When Si₂Cl₆ on clean amorphous InGaZnO₄ (coverage 0.86 per nm², reacted: split into Si2Cl5 (on O and Zn) and Cl (on Ga), 1 Si-Cl bond opened) is calculated with r2SCAN+rVV10 (remark: not checked against measurements; one small patch, and a learned potential made the glass; other products may be lower), the reaction energy for chemisorption from the gas, with reaction at the surface (negative = exothermic) is -3.37 eV.

When the Si vacancy complexed with an interstitial F atom in 4H-SiC (4H polytype, charge 0, spin 3/2, on the hexagonal site of Si, about Cs symmetry, nucleus: Si with 4 C at 1.83 to 1.90 Å, 1.83 Å from the atom with the most spin, mean of 4 alike) is calculated with HSE06 (remark: a state with opposed spins is lower; not HSE06's ground state; the isotropic part lacks core polarization), the Fermi-contact hyperfine coupling a for silicon-29 is 11.8 MHz and the A_dip(²⁹Si) (A∥ = A_iso + 2A_dip) is 0.17 MHz.

We ran r2SCAN on Hf-site Nb complexed with an interstitial N atom in monoclinic HfO₂ (charge +4, C1 symmetry, local vibrational mode: the 2nd highest of 2) (remark: its lab check passed, but had no case like this; may lie within the host's longitudinal optical band) and found that its harm. freq. is 860 cm^-1, its harmonic wavenumber after ¹⁴N → ¹⁵N isotopic substitution at the defect N atom is 848 cm^-1 and its harmonic frequency ω with an O atom 1.40 Å away from the defect's N labeled as ¹⁸O instead of ¹⁶O is 853 cm^-1.

We ran r2SCAN ΔSCF on r2SCAN+rVV10 geometries on a C atom (bonded to O and Co; one of 2 alike) of intact adsorbed CoCp(CO)2 on bare α-Al2O3(0001) (coverage 0.73 per nm²) (remark: not checked against measurements; less sure, as electrons probably drifted into a level that the hole pulls down) and found that its core-level C 1s binding-energy shift (relative to C bonded to O and Co in gaseous CoCp(CO)2) is 0.47 eV and its final-state (screening) part of the C 1s shift (relative to C bonded to O and Co in gaseous CoCp(CO)2) is -1.30 eV.

When Si-site P complexed with an interstitial H atom in α-quartz SiO₂ [P3₂21, #154] (charge +1, spin 1/2, about C1 symmetry, nucleus: O with 2 Si at 1.61 to 1.63 Å, 2.85 Å from the atom with the most spin) is calculated with HSE06 (remark: this charge is never the stable one), the ¹⁷O isotropic hyperfine coupling constant is -5.20 MHz, the oxygen-17 anisotropic hyperfine constant b, defined by A∥ = a + 2b is -2.05 MHz, the C_Q(¹⁷O) is -5.17 MHz, the EFG asymmetry (V_xx − V_yy)/V_zz is 0.28, the ∫(ρ↑ − ρ↓) dV over the atom's Voronoi cell is 0.017 electrons and the integrated s spin density inside the atomic PAW sphere is 0.001 electrons.

We ran PBE0-D3(BJ)//ωB97X-D3(BJ) on gaseous Rh(OMe) (name: methoxorhodium) (remark: not checked against measurements; a ground state's spin is unsure; not a one-electron transition, so may not be a spectrum's first strong band) and found that its vertical electron detachment energy of the anion is 1.10 eV.

We ran transition-state theory on PBEsol with r2SCAN+rVV10's prefactor on a single Cu adatom on Ru(0001) under 3% of biaxial tension (remark: not checked against measurements) and found that its single-path hopping rate in the most favorable direction at 25 °C is 5e+09 s⁻¹, its single-path hopping rate in the most favorable direction at 100 °C is 1.7e+10 s⁻¹ and its single-path hopping rate in the most favorable direction at 250 °C is 7.2e+10 s⁻¹.

When H₂O* -> OH* + H* on γ-TiAl(110) with Al termination is calculated with rev-vdW-DF2 (remark: this method missed its lab check), the E_TS − E_IS, with the adsorbed reactant as initial state is 0.34 eV and the TS energy vs. gas-phase reactant is -0.21 eV.

When the reaction Mo((CH3)3CN)2Cl2(g) + chd(g) → Mo(s) + C6H6(g) + 2 CH3C(CH3)NH(g) + C2H4(g) + 2 HCl(g) (chd: 1,3-cyclohexadiene) is calculated with r2SCAN+rVV10//rev-vdW-DF2 (remark: this method missed its lab check, putting depositions too far uphill), the E_elec(products) − E_elec(reactants) is 3.31 eV, the Δ_rG at 200 °C, p_i = 1 bar for every gas is 0.02 eV, the Δ_rG at 300 °C, p_i = 1 bar for every gas is -0.59 eV and the Δ_rG at 400 °C, p_i = 1 bar for every gas is -1.19 eV.

When Sr-doped monoclinic Hf₀.₅Zr₀.₅O₂ (P21/c) with Sr on 6.25% of cation sites and charge-compensating vacancies on 3.12% of O sites (epitaxially strained to the (001) plane of the polar phase at 0% biaxial strain, in its own lowest-energy orientation, single Hf₁₅Zr₁₅Sr₂O₆₂ SQS) is calculated with LDA (remark: not checked against measurements), the ⟨ε^S⟩, static relative permittivity is 18.3, the ε_⊥ at constant strain (long axis ∥ film normal, twofold axis in the film plane) is 15.6, the mean optical dielectric constant is 5.05, the lowest principal clamped static permittivity ε^S is 15.3, the median principal value of the static relative permittivity tensor, constant strain is 19.6 and the largest principal static ε_r at constant strain is 20.1.